Simulation summary

According to optB88-vdW//rev-vdW-DF2, Zn(C2H5)* + WOF4* → Zn(C2H5)F* + WOF3* on W(110) (remark: this method puts whole depositions too far uphill; an adsorbate has partly split) has a reaction energy for separately adsorbed reactants and products of -0.61 eV. At the PBEsol on HSE06 geometries level, the (Y(La) + Al(La)) complex in A-lanthanum oxide (charge +1, spin 1/2, about C1 symmetry, nucleus: Al with 4 O at 1.80 to 1.81 Å, part of the defect, 3.58 Å from the atom with the most spin) (remark: a lower, rearranged state exists) shows a ²⁷Al quadrupolar coupling constant of 8.19 MHz and a spin-up minus spin-down electron count in the atom's Voronoi cell of -0.001 electrons. According to HISS, an oxygen vacancy close to the interface between amorphous SiO2 and (-201) β-Ga2O3 (5.1 Å into the amorphous SiO2 from interface 1, total charge 0, reaction: Si-Si + HF → Si-F + H-Si) (remark: one path at one site in one model; an end point may not be fully relaxed; not checked against measurements) has a forward reaction barrier of 1.58 eV, a backward barrier of 3.30 eV and a reaction energy ΔEr (EFS − EIS) of -1.72 eV. According to optB88-vdW on rev-vdW-DF2 geometries, an ordered monolayer of the phosphonic acid C6H7O3P (R-PO(OH)2 → RPO3H* + ½ H2, R = phenyl) on bare Nb(110) substrate (remark: not checked against measurements; a small difference, which magnifies errors; at one density or more, a packing that reacted further is lower, so the layer may not last) has a grafting energy per additional molecule between grafting densities of 4.34 and 5.21 nm⁻² (negative = favourable) of -0.3 eV. At the rev-vdW-DF2 level, cleavage of SiH3CH3* into SiH2CH3* and H* on CsCl-structured RuSi(110) with Ru/Si termination and 7.2 preadsorbed Cl per nm² (0.97 nm² cell) (remark: this method missed its lab check on clean surfaces' barriers; the layer rearranges into a higher form than its reference, and a lower one may exist; the surface itself rearranges) shows a forward barrier Ea,fwd, referenced to the adsorbed reactant of 0.55 eV. At the r2SCAN+rVV10 level, the band of the symmetric C-H stretch of CH2 bonded to C and N (mixed with the symmetric C-H stretch of CH3 bonded to N; the lower in wavenumber of 2 such; one mode per cell) at the reacting site after the step O-H* + Hf(NEtMe)4 → O-Hf(NEtMe)3* + HNEtMe on α-cristobalite SiO2(101) surface with 4.9 single silanol groups per nm² (1.6 nm² cell) (remark: not checked against measurements; the product may have lower forms) shows an infrared band strength per cell for out-of-plane polarisation of 16 km/mol. At the PBE0-D3(BJ)//ωB97X-D3(BJ) level, the product complex of the gas-phase protolysis Cu(dmap)2 + HI → Cu(dmap)I + Hdmap (doublet; Hdmap: 1-dimethylamino-2-propanol, dmap: 1-dimethylamino-2-propoxide) (remark: not checked against measurements) shows an enthalpy at 298 K with respect to the infinitely separated reactants of -142.1 kJ mol⁻¹. According to r2SCAN+rVV10 + harmonic transition-state theory on rescaled rev-vdW-DF2 geometries and vibrations, inward diffusion of B at the Cu(100) surface (1.7 B atoms/nm², from its most stable site up to 2.15 Å deep to that 2.15 to 4.3 Å deep) (remark: not checked against measurements; a host atom moved far off its site; metastable, as a structure with a displaced host atom lies lower; a whole plane shifted sideways, so it may depend on the slab's size) has a log10 of the rate coefficient in 1/s at 200 °C of 2.4, a log10 of the rate coefficient in 1/s at 300 °C of 4.2 and a log10 of the rate coefficient in 1/s at 400 °C of 5.5. At the binary-encounter-Bethe (BEB) theory on Hartree-Fock orbitals with an ωB97M-V threshold level, gaseous SiMe(SiH3) (name: methyl(silyl)silicon) (remark: this method missed its lab check) shows a maximum total electron-impact ionization cross section of 11.5 Å². According to r2SCAN molecular dynamics, the recoil ejection of S from the surface of initially adsorbate-free Mo(110) slab with S added at an areal density of 1.2 nm⁻² (kick along the outward normal to the S atom, which has 4 S-Mo bonds to the surface and is outermost, 0.84 nm² cell at 0 K, one trajectory after a recoil of 6.759 eV) has a kinetic energy of S along the surface normal at t = 8.59 fs of 5.55 eV, a kinetic energy of S along the surface normal at t = 18.82 fs of 3.48 eV, a kinetic energy of S along the surface normal at t = 32.4 fs of 1.75 eV, a kinetic energy of S along the surface normal at t = 47.91 fs of 1.02 eV, a kinetic energy of S along the surface normal at t = 72.15 fs of 0.55 eV and a kinetic energy of S along the surface normal at t = 101.88 fs of 0.34 eV. According to r2SCAN meta-GGA, a Ga atom (bonded to 5 O; 2.38 Å from the defect) at interstitial H (charge +1; as a hydroxyl; nearest metals Ga at 2.4 Å, Zn at 2.6 Å, Zn at 2.6 Å, Ga at 2.8 Å and Zn at 3.1 Å) in amorphous In-Ga-Zn oxide (In:Ga:Zn = 1:3:6) (remark: not checked against measurements; a learned potential made the glass; without the cell's charged background, about 0.2 eV higher per unit of positive charge; with the core hole its sign may differ) has a Ga 1s XPS binding energy shift (initial-state approximation) referenced to the mean of all Ga sites in the defect-free film of 0.30 eV and a Ga 1s binding energy shift without final-state effects, relative to the same atom in the absence of the defect of 0.16 eV. According to harmonic transition-state theory on RPBE//rev-vdW-DF2, the reaction H2O2* → 2 OH* on Ir(111) precovered with 1.9 hfac per nm² (1.61 nm² cell, hfac: hexafluoroacetylacetonate) (remark: an adsorbed state may be short-lived; the saddle has no imaginary mode on a rigid slab; the saddle is mainly another motion than the bond's breaking; the reactant is unbound in this method, so this means little) has a log₁₀ of the forward rate constant kf (s⁻¹) at 200 °C of 11.7, a log₁₀ of the forward rate constant kf (s⁻¹) at 300 °C of 11.8 and a log₁₀ of the forward rate constant kf (s⁻¹) at 400 °C of 11.9. According to HSE06 hybrid DFT, gallium vacancy in the vicinity of the interface between a pseudomorphic Al0.25Ga0.75N layer and GaN(0001) (3.6 Å into the GaN from interface 1, the Ga face, (0001), of GaN against Al0.25Ga0.75N, at a site bonded to 4 N) (remark: one site in one model; this method missed its lab check) has an isotropic hyperfine coupling constant A_iso of the 14N nucleus with the most spin density, charge state 0 of 12.4 MHz. At the optB88-vdW//rev-vdW-DF2 level, adsorbed Rh(CO) on RhAl(110) (mixed Al/Rh termination, AlCl precoverage 4.9 nm⁻²) (1.01 nm² cell) (remark: the same calculation in rev-vdW-DF2 missed its lab check on clean surfaces) shows a formation energy relative to Rh(s), CH4(g), H2O(g) and H2(g) of -0.19 eV and an E_ads − E_ads(clean surface), positive if weaker of -1.76 eV. At the rev-vdW-DF2 level, an InS monolayer with the GaSe structure on polar monolayer In2S3 with the α-In2Se3 structure (1×1 on 1×1 cells, the polar layer strained to fit, the polar layer's dipole towards GaSe-type InS, which lies on its fourfold side) (remark: not checked against measurements; this method probably binds layers somewhat too strongly) shows an energy per unit area required to separate the layers of 15.85 meV/Å^2. At the PBEsol ΔSCF on r2SCAN+rVV10 geometries level, an N atom (bonded to 2 H and N) of intact adsorbed N2H4 on bare Si0.5Ge0.5(100), with buckled dimers (p(2×2)) (coverage 0.82 per nm²) (remark: one random arrangement of the alloy; less sure, as electrons probably drifted into a level that the hole pulls down) shows a BE(N 1s) relative to E_vac of the surface prior to adsorption (single-line experimental calibration) of 405.29 eV.